Calculated properties

We ran r2SCAN-D4//PBE0-D3(BJ) on the gas-phase reaction [BCl2(SH)]2 → 2 BCl2(SH) (remark: not checked against measurements) and found that its ΔH_diss at 298 K is -3.2 kJ mol⁻¹.

When rutile-phase TiO₂ doped substitutionally with 1 Lu in place of Ti and interstitially with 1 H per 8 formula units (most stable of the configurations considered, sp. gr. P1, a ≤ b (ideal rutile axes), single domain at 0 K, cell fixed at its stress-free shape and volume) is calculated with LDA (remark: the same calculation in r2SCAN+rVV10 missed its lab check; undoped rutile TiO2 comes out much too soft), the average total (electronic + ionic) dielectric constant is 73.4, the static dielectric constant along a is 65.9, the b-axis static k value is 72.7 and the εc(0) is 81.6.

We ran PBEsol with a finer k-mesh on r2SCAN+rVV10 geometries on (111)-oriented polar orthorhombic Hf₀.₅Zr₀.₅O₂ (space group Pca2_1) between short-circuited (0001)-oriented titanium electrodes (hcp titanium strained onto a cation-ordered film of 6 cation planes, sharp-interface monodomain model, polarization relative to the cubic CaF₂-type structure) (remark: the same calculation in HSE06 missed its lab check; the electrode is strained by up to 7.9%; an electrode reconstructed) and found that its electron SBH at the interface on the tail side of the polarization vector is 0.85 eV, its n-type Schottky barrier with polarisation pointing towards the interface is 0.95 eV, its hole barrier height for polarization directed away from the interface is 3.15 eV and its hole Schottky barrier height with polarization pointing toward the interface is 3.05 eV.

We ran r2SCAN on an O atom (neighbours Ga at 1.93 Å (which has 4 O), Zn at 1.97 Å (4 O), Zn at 2.01 Å (4 O), In at 2.33 Å (4 O); 3.27 Å from the defect) at an O vacancy holding one H (charge 0; as H on metal; the missing O was bonded to 1 In, 1 Ga and 1 Zn; nearest metals Ga at 1.9 Å, Zn at 2.3 Å, In at 2.3 Å, Zn at 2.7 Å and In at 3.2 Å) in InGaZnO₄ (amorphous, low density, 5.24 g/cm³) (remark: a learned potential made the glass; it may ionize in a larger cell; this form is never the stable one in HSE06) and found that its l = 0 component of the spin population in the atom's PAW augmentation sphere is 0.013 electrons and its atomic p spin population (PAW sphere) is 0.063 electrons.